## MnP-type nickel monosilicide
PBEsol results
ωp,min over all directions: 4.91 eV
maximum plasma frequency over all directions: 5.62 eV
intraband plasma frequency for a-axis polarisation: 5.62 eV
plasma energy along the b direction: 5.41 eV
c-axis plasma energy ħω_p: 4.91 eV
rms Fermi velocity: 7.15 10⁵ m/s

## Th2Ge2SiTe [Ama2]
r2SCAN results
ωp,min over all directions: 0.49 eV
maximum plasma frequency over all directions: 2.44 eV
intraband plasma frequency for a-axis polarisation: 2.44 eV
plasma energy along the b direction: 0.49 eV
c-axis plasma energy ħω_p: 1.58 eV
rms Fermi velocity: 3.27 10⁵ m/s

## Hf2Zr2TiC3N2 [C2/m]
r2SCAN results
ωp,min over all directions: 4.95 eV
maximum plasma frequency over all directions: 5.91 eV
intraband plasma frequency for a-axis polarisation: 5.06 eV
plasma energy along the b direction: 5.91 eV
c-axis plasma energy ħω_p: 4.95 eV
rms Fermi velocity: 7.47 10⁵ m/s